Computed values

Compound & Space group & System & Theory & Remark & Result \\
\hline
(100) Sn$_{2}$Zn$_{2}$Sr$_{3}$ surface & #71 & film 11.4 angstroms in thickness & HSE06 & doubtful: it includes the strain energy of another functional's geometry & surface energy 0.83 J/m² \\
(11$\bar{2}$0) SnPbTe$_{2}$ surface & #166 & film 6.7 angstroms in thickness & SCAN & - & work function 4.34 eV \\
(100) MoNb$_{7}$ surface & #139 & film 6.9 angstroms in thickness & r2SCAN+D3(BJ)-ATM & - & work function 4.67 eV \\
Pb2SSe & Pmn21 & (100) surface, 8.6 Å film & r²SCAN & - & electron affinity 3.28 eV \\
PbAgCs$_{2}$BrCl$_{5}$ & #79 & - & rev-vdW-DF2 & - & density of states within about 0.4 eV of the Fermi level 0.160 states/eV per atom \\
2H beta-CuCNS & - & copper-site nickel, sublattice concentration 1/8 & r²SCAN & - & net spin moment of the cell 1 μB; largest spin moment on one atom 0.714 μB \\
AuYO$_{2}$ & #194 & neutral vacant oxygen site, 32-atom cell, μ$_{i}$ = μ$_{i}$(pure element) & SevenNet-0+D3(BJ) (machine-learned potential) & - & formation energy 3.98 eV \\
Sn$_{3}$AuCa$_{3}$Ge$_{2}$ & #157 & calcium-site scandium, sublattice concentration 1/9 & r²SCAN & - & density of states within about 0.4 eV of the Fermi level 0.376 states/eV per atom \\
Al$_{2}$ZnLaSi & #107 & neutral silicon on the zinc site, 25-atom supercell & PBEsol & - & density of states within about 0.4 eV of the Fermi level 0.426 states/eV per atom \\
Al$_{4}$InP$_{5}$ & #119 & indium-site germanium, sublattice concentration 1/5 & r2SCAN+D3(BJ)-ATM & - & calculated widest gap near the Fermi level 1.867 eV; calculated gap between filled and empty levels 0.000 eV \\
AlGa$_{5}$N$_{6}$ & #21 & neutral vacant gallium site (site 1 of 3), 24-atom cell, μ$_{i}$ = μ$_{i}$(pure element) & SevenNet-0 (machine-learned potential) & doubtful: the cell, or its vacuum, may be too small for this result & formation energy 6.53 eV \\
Cu3In & C2/m & Ga substituting for In, 1 in 8 & HSE06 & - & density of states within about 0.4 eV of the Fermi level 0.229 states/eV per atom \\
CuAgHf$_{2}$ & #99 & silver-site nickel, sublattice concentration 1/8 & optB88-vdW & doubtful: it includes the strain energy of another functional's geometry & substitution energy -0.39 eV \\
GaScY & #129 & neutral gallium on the yttrium site, 24-atom cell, μ$_{i}$ = μ$_{i}$(pure element) & MACE-MPA-0 (machine-learned potential) & - & formation energy 1.10 eV \\
Al$_{4}$Co$_{2}$TaTi & #99 & - & r²SCAN & - & lattice constant a 3.830 Å; lattice constant c 7.842 Å \\
(11$\bar{2}$0) CuSrP surface & #187 & film 18.2 angstroms in thickness & r²SCAN & - & work function 2.93 eV \\
HgSb2SeSCl2 & Cm & - & PBEsol & - & formation energy -0.45 eV per atom \\
PdLi$_{2}$Br$_{6}$ & #162 & ultrathin sheet, 2L & SevenNet-l3i5+D3(BJ) (machine-learned potential) & - & cleavage energy 0.23 J/m² \\
InAuTi$_{4}$N$_{2}$ & #187 & neutral vacant gold site, 32-atom supercell & PBEsol & - & density of states within about 0.4 eV of the Fermi level 0.590 states/eV per atom \\
CoMn$_{2}$O$_{6}$ & - & ultrathin sheet & PBEsol & not the ground state; doubtful: the cells may be in different spin or electronic states, so their differences needn't come from the stated change & work function 7.59 eV \\
SrFe2PAs & I4mm & neutral Sr vacancy, 25-atom cell, from the pure elements & PBEsol & - & formation energy 3.20 eV \\
(110) NiMoTi$_{2}$ surface & #123 & film 6.6 angstroms in thickness & optB88-vdW & - & work function 4.01 eV \\
Ti2TaNi2Al5 & P4/mbm & - & PBEsol & - & density of states within about 0.4 eV of the Fermi level 0.635 states/eV per atom; shear modulus (Hill average) 79.74 GPa; Young's modulus (Hill average) 202.6 GPa; elastic constant C11 226.2 GPa; elastic constant C12 112.6 GPa; elastic constant C13 95.46 GPa \\
Al$_{3}$In$_{3}$PSb$_{5}$ & #156 & neutral antimony on the indium site (next to 4 Sb), 36-atom cell, μ$_{i}$ = μ$_{i}$(pure element) & PET-OMat-S (machine-learned potential) & - & formation energy 1.17 eV \\